Task: estimate the r²SCAN result for Sr2IrO5 (space group Pnma).
Answer: maximum atomic magnetic moment μ_max 1.03 μB, magnetic polarization J 0.00 T and E(lowest non-FM order) − E(FM) -53 meV per magnetic atom

Q: What does optB86b-vdW give for ilmenite-type CaSnO₃?
A: The crystallographic density Dx is 5.10 g/cm3 and the formation energy with respect to competing phases is 7 meV per atom.
In experiments on CaSnO3 (perovskite type, Pnma), the density is 5.572 g/cm³ (X-ray cell volume).

Q: What does r²SCAN give for SrZnOTe (space group Cmcm, no. 63)?
A: The magnetization M is 0.0 μB/atom.

Q: What does r²SCAN+rVV10 give for ordered Cd₀.₅Zn₀.₅S (space group P4̄m2, no. 115)?
A: The κph,a (300 K, r2SCAN BTE) is 13.99 W/(m K), the component of the lattice thermal conductivity tensor along b at 300 K (DFT-r2SCAN, BTE) is 13.99 W/(m K), the κL along c at 300 K (r2SCAN-BTE) is 12.44 W/(m K), the phonon mean free path at which the normalized cumulative κL reaches 0.5 (BTE with r2SCAN, T = 300 K) is 142.0 nm, the lattice contribution to the thermal conductivity at 300 K (directional average, single isotope per element, r2SCAN + BTE) is 14.36 W/(m K) and the relative weight of four-phonon processes in the scattering of heat-conducting phonons at 300 K (r2SCAN Boltzmann transport) is 25.0 %.

Q: What does r²SCANh give for BaLu₂O₄ (space group Pnma, no. 62)?
A: The calculated minimum direct band gap is 4.46 eV, the crystallographic density Dx is 8.84 g/cm3 and the formation energy with respect to competing phases is -3 meV per atom.

Task: estimate the r²SCAN+rVV10 result for Ca₅Sn₂As₆ (space group Pbam, no. 55).
Answer: r2SCAN-BTE phonon thermal conductivity at 300 K, maximised over all directions 2.08 W/(m K)

Q: What does r²SCAN+rVV10 give for Y5SnSe4 (space group I4/m)?
A: The V/N is 25 Å³/atom.

Q: What does Boltzmann equation in r²SCAN, with Ba's mass set to 40.1 give for CaAl2Si2-type BaMg₂As₂ (space group P3̄m1, no. 164) (temperature: 300, mass of: Ba, mass: 40.1)?
A: The Tr(κph)/3 at T = 300 K from the phonon Boltzmann equation at the r2SCAN level, with one atomic species assigned a different mass is 7.37 W/(m K), the largest eigenvalue of κ_lat (r2SCAN, phonon BTE, T = 300 K, one element's mass altered) is 8.21 W/(m K), the lattice thermal conductivity along the least conductive direction at 300 K (BTE, r2SCAN, one element's atomic mass modified) is 5.69 W/(m K), the ratio of κph along the most conductive direction to that along the least conductive at 300 K with one element assigned a different mass (Boltzmann transport, r²SCAN meta-GGA) is 1.44, the orientationally averaged lattice thermal conductivity κl at 300 K with monoisotopic elements and mass substitution on one species (Peierls–Boltzmann equation, r2SCAN) is 7.45 W/(m K) and the average frequency-normalised phonon broadening at 300 K from Boltzmann transport in r2SCAN with a modified mass for one element is 0.94 %.

Q: What does r²SCAN give for Mn₃Pt₇ (space group C2/m, no. 12)?
A: The maximum atomic magnetic moment μ_max is 4.11 μB, the magnetic polarization J is 0.00 T, the absolute DOS spin polarization at EF is 0.00 % and the E(lowest non-FM order) − E(FM) is -68 meV per magnetic atom.

Task: estimate the r²SCAN+rVV10 result for CaSn2P2 (space group P63/mmc).
Answer: magnetization M 0.0 μB/atom

Task: estimate the r²SCAN result for MgV₄Ru₅ (space group P4/mmm, no. 123).
Answer: V/N 14 Å³/atom

Q: What does strained cells' stresses (r²SCAN+rVV10) give for Zn₃Al₂Te₆ (space group R3, no. 146)?
A: The longitudinal modulus CL as entered in AMSET is 68 GPa.